| crystal | symmetry | system | experimental value | method | remark | result |
|---|---|---|---|---|---|---|
| hexagonal molybdenum monocarbide | P63/mmc | on the lattice of MoN | unstrained MoC (hexagonal): Poisson's ratio = 0.204 | HSE | - | DOS within ~0.4 eV of E_F 0.264 states/eV per atom; polycrystalline shear modulus in the Voigt-Reuss-Hill approximation 245.1 GPa; VRH-averaged elastic modulus E 622.2 GPa; Hill-averaged Poisson ratio 0.269; longitudinal wave velocity of the polycrystalline aggregate 9.225 km s⁻¹; polycrystalline shear wave velocity 5.184 km s⁻¹ |
| SbInO3 | Pnma | +3.6% shear strain between [010] and [001] | - | G0W0+BSE | - | refractive index at 589 nm including excitonic effects 2.568 |
| tetragonal InPd2Hf | P4/mmm | -0.75% uniaxial strain along [100] | - | LDA (VWN) | - | DOS within ~0.2 eV of E_F 0.517 states/eV per atom; average Fermi velocity 4.113 10⁵ m/s |
| Mg3Al2O6 | R3m | - | - | GGA-PBEsol | - | incompressibility 159 GPa |
| triclinic AlGaHgSe3Te | P1 | - | - | GGA-PBEsol | - | conduction-band effective mass 0.13 m_0 |
| monoclinic Sr4Ba2N3H3 | C2/m | +1.5% biaxial strain in the (010) plane, other dimensions held | - | r2SCAN+rVV10 | - | conduction-band effective mass 0.59 m_0 |
| Ni3N | P6322 | - | - | r2SCAN+rVV10 | - | DOS within ~0.2 eV of E_F 0.570 states/eV per atom |
| Fr3RbAu4 | Pmmm | - | - | PET-MAD-S 1.6 (machine-learned potential) | without LO-TO splitting | highest optical phonon frequency at Γ 74 1/cm |
| rhombohedral InAlAu2O4 | R-3m | - | - | HISS | - | calculated electronic band gap 1.91 eV |
| tetragonal Pd11Hf9 | I4/m | - | - | MACE-MPA-0 (machine-learned potential) | - | formation energy from the elements -0.70 eV/atom |
| monoclinic Sn2CdZnCu4S8 | C2 | -2% biaxial strain in the (001) plane | - | PET-OMat-S (machine-learned potential) | - | strain-induced change in total energy 6.044 meV/atom; ⟨σ_∥⟩ (tension positive) -2.277 GPa |
| tetragonal VLaS4 | I41/a | - | - | r²SCAN | - | θ_D from the mean sound velocity 252.6 K |
| orthorhombic V2SSe3 | Pmn21 | +3% biaxial strain in the (001) plane | - | r2SCAN+rVV10 | - | distance from selenium to the furthest atom in its first coordination sphere 2.596 angstrom; relative change in the (001) interplanar spacing -3.249 % |
| tetragonal Pt4S | P-421c | - | - | GGA-PBEsol | - | DOS within ~0.4 eV of E_F 0.620 states/eV per atom; maximum zone-centre vibrational frequency of the computational cell 314.3 1/cm |
| hexagonal BiPbRb | P63mc | +1% biaxial strain in the (11-20) plane | - | r²SCAN | - | average volume per atom 43.3 Å3/atom |
| cubic Tl2MoNaF6 | Fm-3m | - | - | HSE | - | largest single-site spin moment (m_max) 2.597 μ_B |